Simulation summary

polar orthorhombic (Pca21) HfO2 with Si on 6.25% of the cation sites and uncompensated vacancies on 1.56% of the O sites, stress-free, one quasi-random Hf30Si2O63 cell, single domain, axis 1 the long one and 3 along the polarization as counted from fluorite
functional: r2SCAN+rVV10
remark: not checked against measurements
piezo coefficient d33: -3.1 pm/V
piezo coefficient d31: -4.5 pm/V
piezo coefficient d32: -0.6 pm/V
piezo coefficient d15: -6.5 pm/V
piezo coefficient d24: 9.4 pm/V
effective piezoelectric coefficient d33,f of a clamped film along c: -4.47 pm/V

wz-Al0.67Sc0.33N alloyed with As at an anion fraction of 2.08%, cell and ions relaxed to zero stress, one Al32Sc16N47As SQS cell, single ferroelectric domain
functional: r2SCAN+rVV10
remark: this method missed its lab check
piezo coefficient d33: 19.2 pm/V
piezo coefficient d31: -6.9 pm/V
piezo coefficient d15: -2.5 pm/V
effective piezoelectric coefficient d33,f of a clamped film along c: 11.07 pm/V

Mo-doped polar orthorhombic (Pca2_1) Hf0.5Zr0.5O2 with Mo on 12.5% of the cation sites and compensating vacancies on 6.25% of the cation sites, zero stress, single Zr14Hf12Mo4O64 SQS, single domain, axis 1 ∥ long axis, axis 3 ∥ P (fluorite reference)
functional: r²SCAN
remark: not checked against measurements; the polar phase is strongly distorted; uncertain, as one strain is very soft; functionals disagree widely
piezo coefficient d33: -11.3 pm/V

B-doped polar orthorhombic ZrO2 (Pca2₁) with B on 6.25% of cation sites and charge-compensating vacancies on 1.56% of O sites, zero stress, single Zr30B2O63 SQS, single domain, axis 1 ∥ long axis, axis 3 ∥ P (fluorite reference)
functional: r2SCAN+rVV10
remark: not checked against measurements
piezo coefficient d33: -0.3 pm/V
piezo coefficient d31: -1.4 pm/V
piezo coefficient d32: -3.3 pm/V
piezo coefficient d15: -1.9 pm/V
piezo coefficient d24: 9.2 pm/V
effective piezoelectric coefficient d33,f of a clamped film along c: -1.96 pm/V

wurtzite ZnO alloyed with Mg at 50% of cation sites, with Mg filling contiguous (0001) planes in turn, no applied stress or strain, Zn24Mg24O48 cell, mono-domain
functional: HSE06
remark: the same calculation in r2SCAN+rVV10 missed its lab check
piezo coefficient d33: 14.5 pm/V
piezo coefficient d31: -6.2 pm/V
piezo coefficient d15: -8.3 pm/V
effective piezoelectric coefficient d33,f of a clamped film along c: 7.90 pm/V

polar orthorhombic (Pca21) HfO2 with Lu on 6.25% of the cation sites and Nb on 6.25% of the cation sites, stress-free, one quasi-random Hf28Lu2Nb2O64 cell, single domain, axis 1 the long one and 3 along the polarization as counted from fluorite
functional: HSE06
remark: not checked against measurements
piezo coefficient d33: -1.6 pm/V
piezo coefficient d31: -4.8 pm/V
piezo coefficient d32: -1.5 pm/V
piezo coefficient d15: -3.8 pm/V
piezo coefficient d24: 6.2 pm/V
effective piezoelectric coefficient d33,f of a clamped film along c: -3.25 pm/V

polar orthorhombic (space group No. 29) HfO2 co-substituted with La (6.25% of cation sites) and Sc (6.25% of cation sites) plus compensating O-site vacancies (3.12% of O sites), zero stress, single Hf28La2Sc2O62 SQS, single domain, axis 1 ∥ long axis, axis 3 ∥ P (fluorite reference)
functional: PBEsol
remark: not checked against measurements
piezo coefficient d33: -2.5 pm/V
piezo coefficient d31: -1.7 pm/V
piezo coefficient d32: -3.1 pm/V
piezo coefficient d15: -2.5 pm/V
piezo coefficient d24: 6.7 pm/V
effective piezoelectric coefficient d33,f of a clamped film along c: -3.99 pm/V

wurtzite GaN co-doped with Sr (4.17% of cation sites) and Ti (4.17% of cation sites), cell and ions relaxed to zero stress, one Ga44Sr2Ti2N48 SQS cell, single ferroelectric domain
functional: LDA
remark: the same calculation in r2SCAN+rVV10 missed its lab check
piezo coefficient d33: 3.5 pm/V
piezo coefficient d31: -1.7 pm/V
piezo coefficient d15: -3.8 pm/V
effective piezoelectric coefficient d33,f of a clamped film along c: 2.48 pm/V

wurtzite ZnO co-doped with Li (25% of cation sites) and Ga (25% of cation sites), cell and ions relaxed to zero stress, one Zn24Li12Ga12O48 SQS cell, single ferroelectric domain
functional: PBEsol
remark: the same calculation in r2SCAN+rVV10 missed its lab check
piezo coefficient d33: 12.3 pm/V
piezo coefficient d31: -5.9 pm/V
piezo coefficient d15: -12.9 pm/V
effective piezoelectric coefficient d33,f of a clamped film along c: 7.22 pm/V

polar orthorhombic (space group No. 29) HfO2 co-substituted with Gd (3.12% of cation sites) and Sc (3.12% of cation sites) plus compensating O-site vacancies (1.56% of O sites), zero stress, single Hf30GdScO63 SQS, single domain, axis 1 ∥ long axis, axis 3 ∥ P (fluorite reference)
functional: HSE06
remark: not checked against measurements
piezo coefficient d33: -1.5 pm/V
piezo coefficient d31: -3.6 pm/V
piezo coefficient d32: -1.4 pm/V
piezo coefficient d15: -3.3 pm/V
piezo coefficient d24: 5.9 pm/V
effective piezoelectric coefficient d33,f of a clamped film along c: -2.91 pm/V

Lu-substituted wurtzite GaN (16.7% cation-site substitution), cell and ions relaxed to zero stress, one Ga40Lu8N48 SQS cell, single ferroelectric domain
functional: r2SCAN+rVV10
remark: this method missed its lab check
piezo coefficient d33: 6.5 pm/V
piezo coefficient d31: -2.9 pm/V
piezo coefficient d15: -3.7 pm/V
effective piezoelectric coefficient d33,f of a clamped film along c: 4.26 pm/V

wurtzite AlN doped with Sc (33.3% of all cation sites), with the dopants restricted to alternating c-planes, no applied stress or strain, Al32Sc16N48 cell, mono-domain
functional: LDA
piezo coefficient d33: 19.7 pm/V
piezo coefficient d31: -7.5 pm/V
piezo coefficient d15: -3.5 pm/V
effective piezoelectric coefficient d33,f of a clamped film along c: 10.10 pm/V

wurtzite AlN with Fe on 16.7% of the cation sites, stress-free, one quasi-random Al40Fe8N48 cell, single domain
functional: r2SCAN+rVV10
remark: this method missed its lab check; an electronic state is unsure
piezo coefficient d33: 5.4 pm/V
piezo coefficient d31: -2.3 pm/V
piezo coefficient d15: -2.4 pm/V
effective piezoelectric coefficient d33,f of a clamped film along c: 3.90 pm/V

wurtzite ZnO with Se on 2.08% of the anion sites, stress-free, Zn48O47Se cell, single domain
functional: HSE06
remark: the same calculation in r2SCAN+rVV10 missed its lab check
piezo coefficient d33: 9.8 pm/V
piezo coefficient d31: -4.8 pm/V
piezo coefficient d15: -10.1 pm/V
effective piezoelectric coefficient d33,f of a clamped film along c: 5.33 pm/V

polar orthorhombic (Pca21) ZrO2 with Al on 3.12% of the cation sites, Ga on 3.12% of the cation sites and compensating vacancies on 1.56% of the O sites, stress-free, one quasi-random Zr30AlGaO63 cell, single domain, axis 1 the long one and 3 along the polarization as counted from fluorite
functional: HSE06
remark: not checked against measurements; functionals disagree widely
piezo coefficient d33: -0.8 pm/V
effective piezoelectric coefficient d33,f of a clamped film along c: -2.85 pm/V

Sb-doped polar orthorhombic Hf0.5Zr0.5O2 (Pca2₁) with Sb on 18.8% of cation sites and charge-compensating vacancies on 4.69% of O sites, zero stress, single Hf13Zr13Sb6O61 SQS, single domain, axis 1 ∥ long axis, axis 3 ∥ P (fluorite reference)
functional: HSE06
remark: not checked against measurements; uncertain, as one strain is very soft
piezo coefficient d33: -3.2 pm/V
piezo coefficient d31: -10.8 pm/V
piezo coefficient d32: -4.7 pm/V
piezo coefficient d15: -22.0 pm/V
piezo coefficient d24: 3.8 pm/V